Calculated properties

Formula & Theory & Result \\
\hline
Pt/Pd/Rh(111) (ε = −1%) & RPBE with the computational hydrogen electrode & oxygen reduction overvoltage 0.367 V; HER overpotential η$_{HER}$ 0.15 V \\
−2% strained Ag(111) with a surface layer of Au & RPBE with the computational hydrogen electrode & oxygen reduction overvoltage 0.846 V \\
Pd/Ru(0001) with an interlayer of Ir & RPBE with the computational hydrogen electrode & oxygen reduction overvoltage 0.573 V \\